gaseous Mo(SiH3O)2I2
functional: ωB97X-D3(BJ)
dipole moment: 1.46 D

non-crystalline InGaZnO4, Zn atom (bonded to 4 O; 3.83 Å from the defect) at an O vacancy (charge +2; the missing O was bonded to 1 In, 1 Ga and 2 Zn; nearest metals Zn at 1.9 Å, Ga at 2.1 Å, Zn at 2.5 Å, In at 3.0 Å and Ga at 3.1 Å)
functional: DFT-r2SCAN
remark: not checked against measurements; a learned potential made the glass; without the cell's charged background, about 0.2 eV higher per unit of positive charge; with the core hole its sign may differ
initial-state Zn 1s binding-energy shift (relative to its element's mean in the defect-free film): -0.24 eV
initial-state Zn 1s binding-energy shift (relative to the same atom without the defect): -0.29 eV

gas-phase reaction Bi(NEt2)3 + H2O → Bi(NEt2)2(OH) + HNEt2
functional: ωB97M-V//PBE0-D3(BJ)
remark: not checked against measurements
reaction enthalpy at 298 K: -29.7 kJ/mol
Gibbs energy of reaction at 298 K and 1 bar: -43 kJ/mol
Gibbs energy of reaction at 500 K and 1 bar: -54 kJ/mol
Gibbs energy of reaction at 700 K and 1 bar: -64 kJ/mol

4H-silicon carbide (P6_3mc), silicon-site boron adjacent to hydrogen at an interstitial site, most stable configuration of each charge state
functional: DFT-r2SCAN
remark: not checked against measurements
relaxation volume (charge 0): -1.3 Å³
slope of the formation energy with tensile biaxial strain in the (001) plane (charge 0): 177 meV/%
slope of the formation energy with tensile strain under uniaxial stress along [100] (charge 0): 71 meV/%

hydroxylated (111) surface of bixbyite-type Y2O3 with a bridging OH coverage of 3.1 nm⁻², surface O atom (bonded to 4 Y; 1.8 Å below the surface's top heavy atom; one of 12 alike)
functional: r2SCAN on r2SCAN+rVV10 geometries
Bader charge of O (ground state): -1.47 e
Bader charge of O (with the core hole, counting its charge): -0.87 e
range of the initial-state O 1s shifts over the like atoms (highest less lowest): 0.41 eV

adsorbed MoF6 on fluorinated monoclinic-phase HfO2(001) with a bridging F density of 7.6 nm⁻², non-dissociative adsorption, θ = 0.95 nm⁻²
functional: r2SCAN+rVV10
remark: partly dissociated, with a bond stretched by over 18%; one of several forms of this termination; the surface is metastable, as it has a lower form; at best metastable, as a reacted form is lower in r2SCAN+rVV10
net Bader charge on the adsorbate: -0.38 e
vacuum level shift on adsorption: 0.16 eV

Si-doped GaN (P63mc, 2.08% of Ga sites substituted, 9.2×10²⁰ cm⁻³), regularly spaced neutral dopants, constrained to the pristine r2SCAN cell, no SO coupling
functional: HSE06 on r2SCAN geometries
remark: this method missed its lab check
optical effective mass along c (undoped host with as many electrons in rigid bands): 0.376 m_e
optical effective mass perpendicular to c (undoped host with as many electrons in rigid bands): 0.423 m_e

wurtzite AlN with Ca on 16.7% of the cation sites and Zr on 16.7% of the cation sites, (0001) film at +3% biaxial strain, one quasi-random Al32Ca8Zr8N48 cell
functional: DFT-r2SCAN
remark: not checked against measurements
lattice constant a: 3.409 Å
lattice constant c: 4.995 Å

amorphous In-Ga-Zn oxide (In:Ga:Zn = 2:2:1), hydroxyl's O at interstitial H (charge +1)
functional: LAK on r2SCAN geometries
remark: such values missed their lab check; a learned potential made the glass; some sites include a lasting rearrangement of the glass
size of the quadrupole coupling C_Q of ¹⁷O (mean over the 3 sites where it's bonded to 2 In and 1 Ga): 5.92 MHz
size of the quadrupole coupling C_Q of ¹⁷O (mean over the 4 sites where it's bonded to 2 In and 1 Zn): 5.67 MHz
size of the quadrupole coupling C_Q of ¹⁷O (mean over the 3 sites where it's bonded to 3 In): 4.50 MHz
size of the quadrupole coupling C_Q of ¹⁷O (mean over the 5 sites where it's bonded to 1 In and 1 Ga): 5.40 MHz
size of the quadrupole coupling C_Q of ¹⁷O (mean over the 4 sites where it's bonded to 1 In, 1 Ga and 1 Zn): 5.90 MHz
size of the quadrupole coupling C_Q of ¹⁷O (mean over the 3 sites where it's bonded to 1 In and 1 Zn): 6.10 MHz

N_Si in WSi2(112) (tetragonal phase, Si termination, depth 0.5 Å), relaxed N position: off-site
functional: rev-vdW-DF2
remark: this method missed its lab check on pure metals
substitution energy (N taken from gaseous NH3 minus 3/2 H2, Si returned to solid Si): 1.87 eV
segregation energy (from the like site 4.4 Å deep, negative if this site is favored): -2.05 eV

F occupying the oxygen site in amorphous 1:3:2 In-Ga-Zn oxide, Fermi level at the conduction band edge, reference states ½F2 and ½O2, oxygen site with original nearest neighbors Ga (1.82 Å) and Zn (1.99, 2.00, 2.02 Å)
functional: HSE06 (relaxed in HSE06)
remark: a learned potential made the glass; not checked against measurements; one site in one model
formation energy (charge +1): -0.57 eV
formation energy (charge -1): 0.18 eV

interstitial H near the interface of amorphous Al2O3 on amorphous InGaZnO4, 1.7 Å into the amorphous InGaZnO4 from interface 1, bonded to 1 O at charge +1, bonded to 1 Ga + 1 In at charge -1, Fermi level at the VBM of amorphous InGaZnO4, against H2 molecules
functional: DFT-HSE06
remark: one site in one model; its depth differs with its charge; not checked against measurements
formation energy (charge -1): 4.32 eV

hexagonal aluminum nitride (AlN) (P6_3mc), In substituting for Al at a mixed (a+c) threading dislocation, Burgers vector b = 1/3⟨11-23⟩, ξ ∥ [0001], glide plane (1-100), most stable core structure found, defect spacing of 10.0 Å along the dislocation line
functional: DFT-r2SCAN
distance from In to its nearest atom (in the bulk, charge 0): 2.09 Å
Löwdin charge of In (in the bulk, charge 0): 0.98 e
relaxation volume (in the bulk, charge 0): 8.9 Å³

Si0.5Ge0.5(100), with OH on each dimer's Si and H on its Ge, on alternate sides of the row
functional: HSE06 ΔSCF on r2SCAN+rVV10 geometries
remark: one random arrangement of the alloy
core-level Si 2p3/2 binding energy (interior line, about 6 Å deep, from the vacuum level, calibrated to one measured line): 103.74 eV

EtSH adsorbed on a free monolayer of WSe2, non-dissociative adsorption, θ = 0.66 nm⁻²
functional: r2SCAN+rVV10
shortest nonbonded distance from adsorbate H to surface Se: 2.95 Å

Cu2O(100) with 5.6 bridging OH/nm² (model of native copper oxide), reaction [C6H6N]* + MoCl5 → Cl* + [C6H6N]MoCl4 at a full inhibitor layer of aniline (bound by aniline + OH* → C6H6N* + H2O; 4.2 per nm²), surface cell area 1.43 nm², p = 10 Pa
functional: transition-state theory on r2SCAN+rVV10
remark: not checked against measurements; a surface atom is drawn up, over an unknown barrier; from a constrained structure, not a true saddle; its electronic state is in doubt; the adsorbed precursor is ionized, so this holds only at about one per cell; with estimated vibrations
Arrhenius activation energy of the reaction from the adsorbed state (400 °C): 1.86 eV
log10 of the prefactor of the reaction from the adsorbed state in s⁻¹ (400 °C): 12.8
log10 of the rate constant of the reaction from the adsorbed state in s⁻¹ (400 °C): -1.1